{"formula": "trirutile Cr2WO6", "xc": "PBEsol+U", "remark": "without LO-TO splitting", "highest optical phonon frequency at Γ [cm-1]": 843}
{"formula": "rhombohedral MnTi(SO4)3", "sg": "R3c, rhombohedral", "xc": "HSE06 hybrid DFT", "ε_∞": 2.94, "refractive index": 1.71, "double refraction": 0.032, "sub-bandgap reflectance": 0.069, "electronic contribution to the polarizability [Å³ per formula unit]": 22.1}
{"formula": "B3 beryllium selenide", "xc": "r2SCAN meta-GGA", "11 component of the elastic stiffness tensor in Voigt notation [GPa]": 135, "12 component of the elastic stiffness tensor in Voigt notation [GPa]": 52.4, "44 component of the elastic stiffness tensor in Voigt notation [GPa]": 70.7}
{"formula": "orthorhombic BaSr2TiO5", "sg": "Immm, orthorhombic", "xc": "r2SCAN meta-GGA", "ε_∞": 4.30, "ionic permittivity": 43.4, "refractive index": 2.07, "double refraction": 0.075, "sub-bandgap reflectance": 0.122, "electronic contribution to the polarizability [Å³ per formula unit]": 17.0}
{"formula": "monoclinic C8H10Mn3N8O10", "sg": "P2_1/c, monoclinic", "xc": "r2SCAN+rVV10", "avg. on-site spring constant k of Mn [N/m]": 143, "avg. on-site spring constant k of C [N/m]": 817, "avg. on-site spring constant k of O [N/m]": 435, "avg. on-site spring constant k of N [N/m]": 649, "avg. on-site spring constant k of H [N/m]": 261}
{"formula": "monoclinic Y2MoO6", "sg": "C2/c, monoclinic", "case": "conduction electrons", "xc": "r2SCAN with spin–orbit coupling", "remark": "The electrons are so heavy that they may hop rather than move in bands, which the calculation assumes", "thermopower S with 1e+18 carriers/cm³ at 300 K [μV K⁻¹]": -768, "thermopower S with 1e+19 carriers/cm³ at 300 K [μV K⁻¹]": -569, "thermopower S with 1e+20 carriers/cm³ at 300 K [μV K⁻¹]": -371, "thermopower S with 1e+21 carriers/cm³ at 300 K [μV K⁻¹]": -171}
{"formula": "orthorhombic In5S5Br", "sg": "Pmn2_1, orthorhombic", "case": "at 300 K", "xc": "r2SCAN meta-GGA", "median mean free path Λ of thermal energy carriers [nm]": 2.5, "κ-weighted median phonon speed [km/s]": 1.2, "median phonon lifetime (heat-carrying modes) [ps]": 2.3}
{"formula": "Ca5VO6", "sg": "C2/m", "xc": "r2SCAN+U", "direction-averaged coefficient of linear thermal expansion (CLTE) at 300 K [ppm/°C]": 11.1, "average linear CTE (300–1000 K) [ppm/°C]": 12.5, "mean linear CTE at 300 K (full QHA) [ppm/°C]": 11.6, "mode-averaged Grüneisen parameter ⟨γ⟩ at T = 300 K": 1.53, "isochoric temperature derivative of pressure at 300 K [MPa/K]": 4.0, "volumetric expansion from zero-point vibrations relative to the static lattice [% of volume]": 0.84}